Calculated properties

- cubic ZnS, +3% uniaxial deformation along [110]: Hartree-Fock calculated smallest valence-to-conduction band gap at the same k-point 10.12 eV [lab value: unstrained ZnS (β, F-43m): band gap = 3.54 eV (300 K)]
- Sc₂AuZn (space group P4/mmm): MACE-MPA-0 (machine-learned potential) bulk elastic modulus 73 GPa
- FeSi₂ (space group P4/mmm): PET-OMat-S (machine-learned potential) lowest optical phonon frequency at Γ (imaginary shown as negative) 214.2 cm⁻¹
- ordered Nb₀.₇₅Ta₀.₂₅Mo (space group P4/mmm): DFT (r2SCAN) lowest optical phonon frequency at Γ (imaginary shown as negative) 55.43 cm⁻¹
- CsVTe₃ (space group C222₁): r²SCAN+SOC (remark: doubtful: it includes the strain energy of another functional's geometry) heat of formation -0.69 eV atom⁻¹
- Fe3Si (space group Fm-3m), -2.4% uniaxial strain along [110]: DFT (r2SCAN) mean density of states in a window of roughly ±0.2 eV centred on EF 0.713 states/eV per atom, mean magnitude of the group velocity on the Fermi surface 4.017 10⁵ m/s, spin polarization near the Fermi level -43.65 %, maximum atom-resolved spin moment 2.662 μB, strain energy 0.848 meV/atom, stress along the uniaxial loading direction (positive for tension) -0.309 GPa [lab value: unstrained Fe3Si (DO3, Fm-3m): ordered moment = 2.2 μB (for Fe, Fe [B] site, 8 Fe neighbours)]
- V₂O₂IBr₃ (space group P1): HISS magnetic moment 0.25 Bohr magnetons per atom
- ordered Ga₀.₅Al₀.₅N (space group Pmmn): DFT (PBEsol) lowest optical phonon frequency at Γ (imaginary shown as negative) 151.6 cm⁻¹, mean κ_lat (T = 300 K) 17.34 W m⁻¹ K⁻¹, isotropic average of the lattice thermal conductivity tensor at room temperature in the absence of isotopic disorder 17.43 W m⁻¹ K⁻¹
- WAl5 (space group R32), +3.6% uniaxial strain along [1-100]: PBEsol+SOC calculated VBM–CBM gap 0.00 eV
- TaNb₂SiC₄ (space group P3m1), pressurized to 4.5 GPa: DFT-LDA mean density of states in a window of roughly ±0.2 eV centred on EF 0.440 states/eV per atom
- Na₂AlGaS₄ (space group I4̄): DFT (r2SCAN) lowest optical phonon frequency at Γ (imaginary shown as negative) 95.48 cm⁻¹, average ε∞ 4.019, long-wavelength index of refraction (isotropic average) 2.005, birefringence n∥ − n⊥ relative to the optic axis 0.002
- In5PAs2Sb2 (space group C2/m): DFT (PBEsol) lowest optical phonon frequency at Γ (imaginary shown as negative) 42.73 cm⁻¹
- Ni₃InSnSe₂ (space group R3̄m): PET-OMat-S (machine-learned potential) lowest optical phonon frequency at Γ (imaginary shown as negative) 79.53 cm⁻¹
- InAl₂NP₂ (space group I4̄m2): PBEsol+D3(BJ) calculated VBM–CBM gap 0.23 eV
- NbTi2Mo (space group Fm-3m): r²SCAN-L calculated VBM–CBM gap 0.00 eV
- In₃Ga₂P₂Sb₃ (space group C2), +1.6% (010) biaxial strain, out-of-plane dimension fixed: DFT (PBEsol) lowest optical phonon frequency at Γ (imaginary shown as negative) 57.89 cm⁻¹